Q: What does ωB97M-V//ωB97X-D3(BJ) give for gaseous GeMe2(vinyl) (name: dimethyl(vinyl)germanium)?
A: The Ge 4p character of the vertically ionized orbital is 60 %, the C 2p character of the vertically ionized orbital is 19 %, the Ge 4s character of the vertically ionized orbital is 10 %, the H 1s character of the vertically ionized orbital is 6 % and the rms radius of the hole orbital for vertical ionization is 1.9 angstrom.

Q: What does ωB97M-V//ωB97X-D3(BJ) give for gaseous Ta(GeH3)Cl4 (name: tetrachloro(germyl)tantalum)?
A: The Ge 4p character of the vertically ionized orbital is 33 %, the Ta 5d character of the vertically ionized orbital is 26 %, the Cl 3p character of the vertically ionized orbital is 22 %, the H 1s character of the vertically ionized orbital is 8 %, the vacated-MO fraction outside the free atoms' occupied AO shells (vertical ionization) is 5 % and the rms radius of the hole orbital for vertical ionization is 2.0 angstrom.